First-principles data

RbNa5 [P-3m1] by DFT (LDA) (remark: doubtful: it includes the strain energy of another functional's geometry) → ΔE_mix vs. Im-3m Rb and Im-3m Na 28.80 meV atom⁻¹
NaRb2 [P-3m1] by DFT (LDA) (remark: doubtful: it includes the strain energy of another functional's geometry) → ΔE_mix vs. Im-3m Rb and Im-3m Na 20.64 meV atom⁻¹